Calculated properties

Crystal  Symmetry  Functional  Result
CaRhAuGa2  P4/nmm  DFT (r2SCAN)  Ga 4p orbital occupancy per atom 2.3; centre of gravity of the occupied Ga 4p states with respect to the Fermi energy -3.14 eV
Mg5AlSn4  P4/mmm  DFT (r2SCAN)  Al 3p orbital occupancy per atom 2.8; centre of gravity of the occupied Al 3p states with respect to the Fermi energy -2.84 eV; Sn 5s orbital occupancy per atom 1.7; centre of gravity of the occupied Sn 5s states with respect to the Fermi energy -7.23 eV; Sn 5p orbital occupancy per atom 3.3; centre of gravity of the occupied Sn 5p states with respect to the Fermi energy -3.17 eV
Tl2BiScS4  P2/m  r2SCAN+rVV10  Tl 6s orbital occupancy per atom 1.9; mean energy of the filled thallium 6s states measured from the valence band edge -4.74 eV; Tl 6p orbital occupancy per atom 1.0; Bi 6s orbital occupancy per atom 2.0; mean energy of the filled bismuth 6s states measured from the valence band edge -10.19 eV; Bi 6p orbital occupancy per atom 2.1
FeCuSb  P4/nmm  DFT (r2SCAN)  Sb 5p orbital occupancy per atom 3.8; centre of gravity of the occupied Sb 5p states with respect to the Fermi energy -3.89 eV
La2MnZrS6  P21/c  DFT (r2SCAN)  S 3p orbital occupancy per atom 4.8; mean energy of the filled sulfur 3p states measured from the valence band edge -2.63 eV
Ra2ZnIrO6  Fm-3m  DFT (r2SCAN)  Zn 3d orbital occupancy per atom 9.9; mean energy of the filled zinc 3d states measured from the valence band edge -5.58 eV; Ir 5d orbital occupancy per atom 6.1; mean energy of the filled iridium 5d states measured from the valence band edge -4.83 eV; O 2p orbital occupancy per atom 5.1; mean energy of the filled oxygen 2p states measured from the valence band edge -2.68 eV
In2CrPuO8  Cmmm  r2SCAN+U  In 5s orbital occupancy per atom 0.5; mean energy of the filled indium 5s states measured from the valence band edge -5.74 eV; In 5p orbital occupancy per atom 0.7; mean energy of the filled indium 5p states measured from the valence band edge -4.08 eV; Cr 3d orbital occupancy per atom 3.9; mean energy of the filled chromium 3d states measured from the valence band edge -3.23 eV
Li(H2SeO3)(HSeO3)  Pc  DFT (r2SCAN)  H 1s orbital occupancy per atom 0.4; mean energy of the filled hydrogen 1s states measured from the valence band edge -6.92 eV; Se 4p orbital occupancy per atom 2.2; mean energy of the filled selenium 4p states measured from the valence band edge -4.71 eV; O 2p orbital occupancy per atom 4.9; mean energy of the filled oxygen 2p states measured from the valence band edge -2.93 eV
Ca3Mg2Cu4  C2/m  DFT (r2SCAN)  Cu 3d orbital occupancy per atom 9.9; centre of gravity of the occupied Cu 3d states with respect to the Fermi energy -3.04 eV
AgBiW2O8  I-4  DFT (r2SCAN)  Ag 4d orbital occupancy per atom 9.9; mean energy of the filled silver 4d states measured from the valence band edge -0.65 eV; Bi 6s orbital occupancy per atom 1.8; mean energy of the filled bismuth 6s states measured from the valence band edge -8.68 eV; Bi 6p orbital occupancy per atom 1.1; mean energy of the filled bismuth 6p states measured from the valence band edge -5.03 eV
NiAu2ScO6  C2/c  r2SCAN+U  Ni 3d orbital occupancy per atom 8.1; centre of gravity of the occupied Ni 3d states with respect to the Fermi energy -3.26 eV; Au 5d orbital occupancy per atom 8.7; centre of gravity of the occupied Au 5d states with respect to the Fermi energy -4.27 eV; Sc 3d orbital occupancy per atom 1.1; centre of gravity of the occupied Sc 3d states with respect to the Fermi energy -3.36 eV
Y3PtAgAuIn3  P-6  DFT (r2SCAN)  Au 5d orbital occupancy per atom 9.5; centre of gravity of the occupied Au 5d states with respect to the Fermi energy -5.03 eV; In 5s orbital occupancy per atom 1.2; centre of gravity of the occupied In 5s states with respect to the Fermi energy -5.96 eV; In 5p orbital occupancy per atom 2.4; centre of gravity of the occupied In 5p states with respect to the Fermi energy -2.59 eV
Ag3Al4  R3m  DFT (r2SCAN)  Ag 4d orbital occupancy per atom 9.8; centre of gravity of the occupied Ag 4d states with respect to the Fermi energy -5.52 eV; Al 3p orbital occupancy per atom 2.2; centre of gravity of the occupied Al 3p states with respect to the Fermi energy -4.31 eV
NbPd2Pt  I4/mmm  DFT (r2SCAN)  Nb 4d orbital occupancy per atom 4.0; centre of gravity of the occupied Nb 4d states with respect to the Fermi energy -3.24 eV; Pd 4d orbital occupancy per atom 9.2; centre of gravity of the occupied Pd 4d states with respect to the Fermi energy -3.42 eV; Pt 5d orbital occupancy per atom 8.9; centre of gravity of the occupied Pt 5d states with respect to the Fermi energy -3.72 eV
Sc2Pd4Sn3  P-3m1  DFT (r2SCAN)  Sc 3d orbital occupancy per atom 1.8; centre of gravity of the occupied Sc 3d states with respect to the Fermi energy -2.51 eV; Pd 4d orbital occupancy per atom 9.4; centre of gravity of the occupied Pd 4d states with respect to the Fermi energy -3.44 eV; Sn 5s orbital occupancy per atom 1.4; centre of gravity of the occupied Sn 5s states with respect to the Fermi energy -7.80 eV
RbNpTiO5  C2/c  r2SCAN+U  Ti 3d orbital occupancy per atom 2.0; mean energy of the filled titanium 3d states measured from the valence band edge -3.25 eV; O 2p orbital occupancy per atom 4.8; mean energy of the filled oxygen 2p states measured from the valence band edge -2.78 eV
Ca2GdTaO6  Pc  DFT (r2SCAN)  Gd 5d orbital occupancy per atom 1.2; mean energy of the filled gadolinium 5d states measured from the valence band edge -2.25 eV; Gd 4f orbital occupancy per atom 7.1; mean energy of the filled gadolinium 4f states measured from the valence band edge -2.20 eV; Ta 5d orbital occupancy per atom 2.3; mean energy of the filled tantalum 5d states measured from the valence band edge -3.21 eV
Zn4Be3Si3O12S  P-43n  DFT (r2SCAN)  Zn 3d orbital occupancy per atom 9.9; mean energy of the filled zinc 3d states measured from the valence band edge -3.97 eV; Si 3p orbital occupancy per atom 0.9; mean energy of the filled silicon 3p states measured from the valence band edge -4.07 eV; O 2p orbital occupancy per atom 5.2; mean energy of the filled oxygen 2p states measured from the valence band edge -2.61 eV
NaBaAuSnS4  I-4  r2SCAN+rVV10  Sn 5p orbital occupancy per atom 2.0; S 3p orbital occupancy per atom 4.9; mean energy of the filled sulfur 3p states measured from the valence band edge -3.37 eV
Ni(N2H4)3(NO3)2  P-3c1  r2SCAN+rVV10  H 1s orbital occupancy per atom 0.4; mean energy of the filled hydrogen 1s states measured from the valence band edge -7.39 eV
KOCN  R3m  DFT (r2SCAN)  K 3p orbital occupancy per atom 6.0; mean energy of the filled potassium 3p states measured from the valence band edge -11.20 eV; C 2p orbital occupancy per atom 1.9; mean energy of the filled carbon 2p states measured from the valence band edge -4.10 eV; O 2p orbital occupancy per atom 4.7; mean energy of the filled oxygen 2p states measured from the valence band edge -3.68 eV
Ca3Ni3Zn  Cmcm  DFT (r2SCAN)  Ni 3d orbital occupancy per atom 9.1; centre of gravity of the occupied Ni 3d states with respect to the Fermi energy -1.55 eV; Zn 3d orbital occupancy per atom 10; centre of gravity of the occupied Zn 3d states with respect to the Fermi energy -7.23 eV
TlPuO3(SeO3)  P1  r2SCAN+U  Pu 5f orbital occupancy per atom 4.8; mean energy of the filled plutonium 5f states measured from the valence band edge -2.03 eV; Se 4p orbital occupancy per atom 2.1; mean energy of the filled selenium 4p states measured from the valence band edge -4.79 eV; O 2p orbital occupancy per atom 4.5; mean energy of the filled oxygen 2p states measured from the valence band edge -2.61 eV
alluaudite-type NaCo3(HPO4)2(PO4)  -  r2SCAN+U  Co 3d orbital occupancy per atom 7.2; mean energy of the filled cobalt 3d states measured from the valence band edge -2.42 eV; H 1s orbital occupancy per atom 0.4; mean energy of the filled hydrogen 1s states measured from the valence band edge -8.56 eV; P 3p orbital occupancy per atom 1.1; mean energy of the filled phosphorus 3p states measured from the valence band edge -5.98 eV